| compound | space group | system | functional | remark | result |
|---|---|---|---|---|---|
| orthorhombic titanium disilicide | Fddd, no. 70 | one S atom captured by the Si monovacancy, S next to 5 Ti and 7 Si | RPBE on rescaled r²SCAN geometries | not checked against measurements | vacancy trapping energy of interstitial sulfur neglecting zero-point energy (positive when trapping is favorable) 4.81 eV; vacancy trap binding energy for the sulfur interstitial (attraction positive, r2SCAN ZPVE included) 4.81 eV |
| cubic ruthenium monoaluminide | Pm-3m, no. 221 | one S atom captured by the Al monovacancy, S next to 8 Ru and 6 Al | r²SCAN+rVV10 on rescaled r²SCAN geometries | not checked against measurements; the lone vacancy reconstructs, with one Ru atom moved from its own site to a site of Al | vacancy trapping energy of interstitial sulfur neglecting zero-point energy (positive when trapping is favorable) 5.45 eV; vacancy trap binding energy for the sulfur interstitial (attraction positive, r2SCAN ZPVE included) 5.50 eV |
| W | Im-3m | S trapped at a vacancy, S next to 9 W | r2SCAN meta-GGA | not checked against measurements | vacancy trapping energy of interstitial sulfur neglecting zero-point energy (positive when trapping is favorable) 7.00 eV; binding energy E_b between the vacancy and the S interstitial (zero-point vibrations included, positive if binding is favourable) 7.05 eV |
| cubic nickel monoaluminide | Pm-3m, no. 221 | one S atom captured by the Al monovacancy, S next to 8 Ni and 6 Al | r²SCAN+rVV10 on rescaled r²SCAN geometries | not checked against measurements; the lone vacancy reconstructs, with one Ni atom moved from its own site to a site of Al | vacancy trapping energy of interstitial sulfur neglecting zero-point energy (positive when trapping is favorable) 3.91 eV; vacancy trap binding energy for the sulfur interstitial (attraction positive, r2SCAN ZPVE included) 3.97 eV |
| tetragonal titanium monoaluminide | P4/mmm, no. 123 | one S atom captured by the Al monovacancy, S next to 8 Ti and 4 Al | RPBE on rescaled r²SCAN geometries | not checked against measurements; run without spin, though r2SCAN would give the crystal moments | vacancy trapping energy of interstitial sulfur neglecting zero-point energy (positive when trapping is favorable) 2.81 eV; vacancy trap binding energy for the sulfur interstitial (attraction positive, r2SCAN ZPVE included) 2.86 eV |
| TiN | Fm-3m | S trapped at a vacancy of Ti, S next to 2 N | PBEsol on rescaled r²SCAN geometries | not checked against measurements; the small cell strains the interstitial, raising its energy | vacancy trapping energy of interstitial sulfur neglecting zero-point energy (positive when trapping is favorable) 2.58 eV; vacancy trap binding energy for the sulfur interstitial (attraction positive, r2SCAN ZPVE included) 2.59 eV |
| cubic cobalt monoaluminide | Pm-3m, no. 221 | one S atom captured by the Co monovacancy, S next to 8 Al and 6 Co | r²SCAN+rVV10 on rescaled r²SCAN geometries | not checked against measurements; run without spin, though r2SCAN would give the crystal moments; the small cell strains the interstitial, raising its energy | vacancy trapping energy of interstitial sulfur neglecting zero-point energy (positive when trapping is favorable) 3.75 eV; vacancy trap binding energy for the sulfur interstitial (attraction positive, r2SCAN ZPVE included) 3.80 eV |
| cubic elemental rhodium | Fm-3m, no. 225 | vacancy-trapped sulfur, S next to 8 Rh | r²SCAN+rVV10 on rescaled r²SCAN geometries | not checked against measurements | vacancy trapping energy of interstitial sulfur neglecting zero-point energy (positive when trapping is favorable) 2.99 eV; vacancy trap binding energy for the sulfur interstitial (attraction positive, r2SCAN ZPVE included) 3.04 eV |